Computed values

Compound, Space group, Functional, Result
La₂Ni₈As, #38, r2SCAN, magnetic moment 0.0 μB/atom
Ni₃VSeS₃, #160, r2SCAN, volume 18 Å³/atom